Computed values

| Crystal | Symmetry | Case | Functional | Result |
|---|---|---|---|---|
| ordered Hf₀.₅Ti₀.₅Si₂ | Amm2, orthorhombic | (010) surface, 3.6 Å thick film | PBEsol | average nearest-neighbour interatomic distance 2.493 angstrom; slab thickness d between the centres of the outermost atoms 3.257 angstrom; minimum atomic pair distance r_min 2.406 angstrom |
| LiCl (lithium chloride) | - | thin film exposing the (110) face, t ≈ 7 Å, outermost Li atoms replaced with Ag | PBEsol | average nearest-neighbour interatomic distance 2.535 angstrom; thickness excluding van der Waals radii 5.802 angstrom; distance from a substituted site to the nearest host atom in the film 2.539 angstrom |
| Al₄WTi | Amm2, orthorhombic | (010) surface, 9.6 Å thick film | PBE | average nearest-neighbour interatomic distance 2.692 angstrom; slab thickness d between the centres of the outermost atoms 8.066 angstrom; minimum atomic pair distance r_min 2.562 angstrom |
| IrRu | P6̄m2, hexagonal | (112̄0) surface, 8.1 Å thick film | PBEsol | average nearest-neighbour interatomic distance 2.569 angstrom; slab thickness d between the centres of the outermost atoms 6.526 angstrom; minimum atomic pair distance r_min 2.568 angstrom |
| NbPS | Immm, orthorhombic | (001) surface, 12.0 Å thick film | PBE | average nearest-neighbour interatomic distance 2.463 angstrom; slab thickness d between the centres of the outermost atoms 10.77 angstrom; minimum atomic pair distance r_min 2.269 angstrom |
| AgCo | P6̄m2, hexagonal | (112̄0) surface, 6.7 Å thick film | PBEsol | average nearest-neighbour interatomic distance 2.439 angstrom; slab thickness d between the centres of the outermost atoms 5.686 angstrom; minimum atomic pair distance r_min 2.197 angstrom |
| wurtzite indium mononitride | - | (101̄0) surface, 9.1 Å thick film | LDA | average nearest-neighbour interatomic distance 2.071 angstrom; slab thickness d between the centres of the outermost atoms 7.049 angstrom; minimum atomic pair distance r_min 2.017 angstrom |
| orthorhombic PtSi | Pnma | (100) surface, 8.4 Å film | PBEsol | average nearest-neighbour interatomic distance 2.386 angstrom; slab thickness d between the centres of the outermost atoms 7.301 angstrom; minimum atomic pair distance r_min 2.350 angstrom |
| ordered TiSi₀.₅Ge₀.₅ | P6̄m2, hexagonal | (010) surface, 3.5 Å thick film | PBEsol | average nearest-neighbour interatomic distance 2.479 angstrom; slab thickness d between the centres of the outermost atoms 2.025 angstrom; minimum atomic pair distance r_min 2.468 angstrom |
| Th2S3-type dititanium trioxide | - | (100) surface, 7.9 Å thick film | PBE | average nearest-neighbour interatomic distance 1.993 angstrom; slab thickness d between the centres of the outermost atoms 7.767 angstrom; minimum atomic pair distance r_min 1.849 angstrom |
| Zn₂BeS₃ | P3m1, trigonal | (112̄0) surface, 7.3 Å thick film | r2SCAN | average nearest-neighbour interatomic distance 2.166 angstrom; slab thickness d between the centres of the outermost atoms 6.074 angstrom; minimum atomic pair distance r_min 2.023 angstrom |
| Sn₃Ge₅S₃Se₅ | Pm, monoclinic | two-dimensional (2D) nanosheet, 2 layers thick | rev-vdW-DF2 | average nearest-neighbour interatomic distance 2.570 angstrom; thickness excluding van der Waals radii 19.54 angstrom; mean spacing of neighbouring layers 11.13 angstrom |
| Sn₃S₂Se₄ | R3, rhombohedral | two-dimensional (2D) nanosheet, 2 layers thick | r2SCAN+D3(BJ) | average nearest-neighbour interatomic distance 2.638 angstrom; thickness excluding van der Waals radii 9.351 angstrom; mean spacing of neighbouring layers 6.166 angstrom |
| Ni₂FeMn | P4/mmm, tetragonal | (110) surface, 5.6 Å thick film | PBE | average nearest-neighbour interatomic distance 2.470 angstrom; slab thickness d between the centres of the outermost atoms 4.141 angstrom; minimum atomic pair distance r_min 2.428 angstrom |
| PdPtGeSi | Pmc2₁, orthorhombic | (010) surface, 6.2 Å thick film | PBE | average nearest-neighbour interatomic distance 2.396 angstrom; slab thickness d between the centres of the outermost atoms 4.792 angstrom; minimum atomic pair distance r_min 2.327 angstrom |
| ZnMg₅O₆ | - | thin film exposing the (100) face, t ≈ 13 Å, outermost Mg atoms replaced with Cd | PBEsol | average nearest-neighbour interatomic distance 2.102 angstrom; thickness excluding van der Waals radii 12.76 angstrom; distance from a substituted site to the nearest host atom in the film 2.173 angstrom |
| ordered Hf₀.₅Ti₀.₅Se₂ | Pc, monoclinic | (010) surface, 12.9 Å thick film | PBEsol | average nearest-neighbour interatomic distance 2.558 angstrom; slab thickness d between the centres of the outermost atoms 12.43 angstrom; minimum atomic pair distance r_min 2.464 angstrom |
| α-CTa₂ | P3̄m1, trigonal | (112̄0) surface, 7.7 Å thick film | PBEsol | average nearest-neighbour interatomic distance 2.120 angstrom; slab thickness d between the centres of the outermost atoms 6.081 angstrom; minimum atomic pair distance r_min 2.093 angstrom |
| CuAsS | - | thin film exposing the (001) face, t ≈ 11 Å, outermost As atoms replaced with Li | PBEsol | average nearest-neighbour interatomic distance 2.231 angstrom; thickness excluding van der Waals radii 8.278 angstrom; distance from a substituted site to the nearest host atom in the film 2.277 angstrom |
| TaZrN₂ | P6̄m2, hexagonal | (112̄0) surface, 7.7 Å thick film | PBE | average nearest-neighbour interatomic distance 2.123 angstrom; slab thickness d between the centres of the outermost atoms 6.172 angstrom; minimum atomic pair distance r_min 2.010 angstrom |
| InAlSb2 | R3m | (11-20) surface, 6.8 Å film | PBE | average nearest-neighbour interatomic distance 2.735 angstrom; slab thickness d between the centres of the outermost atoms 5.255 angstrom; minimum atomic pair distance r_min 2.679 angstrom |
| alpha-quartz GeO2 | P3221 | (0001) surface, 7.7 Å film | PBE | average nearest-neighbour interatomic distance 1.784 angstrom; slab thickness d between the centres of the outermost atoms 5.627 angstrom; minimum atomic pair distance r_min 1.757 angstrom |
| TiSnO₄ | I4₁md, tetragonal | (110) surface, 4.7 Å thick film | PBE | average nearest-neighbour interatomic distance 1.894 angstrom; slab thickness d between the centres of the outermost atoms 4.351 angstrom; minimum atomic pair distance r_min 1.826 angstrom |
| baddeleyite-type titanium(IV) oxide | - | (001) surface, 5.0 Å thick film | PBE | average nearest-neighbour interatomic distance 1.822 angstrom; slab thickness d between the centres of the outermost atoms 4.223 angstrom; minimum atomic pair distance r_min 1.790 angstrom |
| TaSiC₂ | P3m1, trigonal | (112̄0) surface, 8.0 Å thick film | PBE | average nearest-neighbour interatomic distance 1.916 angstrom; slab thickness d between the centres of the outermost atoms 6.682 angstrom; minimum atomic pair distance r_min 1.812 angstrom |
| fluorite-type nickel disilicide | - | (111) surface, 6.2 Å thick film | PBEsol | average nearest-neighbour interatomic distance 2.309 angstrom; slab thickness d between the centres of the outermost atoms 4.393 angstrom; minimum atomic pair distance r_min 2.306 angstrom |
| ReWB | Fmmm, orthorhombic | (110) surface, 8.1 Å thick film | PBE | average nearest-neighbour interatomic distance 2.272 angstrom; slab thickness d between the centres of the outermost atoms 7.052 angstrom; minimum atomic pair distance r_min 2.221 angstrom |
| L12 NiFe₃ | - | (111) surface, 10.0 Å thick film | PBEsol | average nearest-neighbour interatomic distance 2.456 angstrom; slab thickness d between the centres of the outermost atoms 8.169 angstrom; minimum atomic pair distance r_min 2.454 angstrom |
| Mg4Ni3 | C2/m | (110) surface, 11.4 Å film | r2SCAN | average nearest-neighbour interatomic distance 2.472 angstrom; slab thickness d between the centres of the outermost atoms 10.09 angstrom; minimum atomic pair distance r_min 2.307 angstrom |
| rhombohedral lanthanum aluminium oxide | R3̄c, rhombohedral | (112̄0) surface, 8.0 Å thick film | PBEsol | average nearest-neighbour interatomic distance 1.959 angstrom; slab thickness d between the centres of the outermost atoms 7.335 angstrom; minimum atomic pair distance r_min 1.821 angstrom |
| VGe₂Sb | R3m, rhombohedral | (112̄0) surface, 3.6 Å thick film | PBEsol | average nearest-neighbour interatomic distance 2.410 angstrom; slab thickness d between the centres of the outermost atoms 2.872 angstrom; minimum atomic pair distance r_min 2.320 angstrom |
| ordered PtGe₀.₅Si₀.₅ | P2₁/m, monoclinic | (010) surface, 7.3 Å thick film | PBEsol | average nearest-neighbour interatomic distance 2.395 angstrom; slab thickness d between the centres of the outermost atoms 5.870 angstrom; minimum atomic pair distance r_min 2.347 angstrom |